{"formula": "rhombohedral bismuth(III) telluride", "case": "O_i defect", "xc": "r2SCAN+rVV10", "Bader charge of the O atom (defect charge 0) [e]": -1.19, "Bader charge of the O atom (defect charge -2) [e]": -1.21}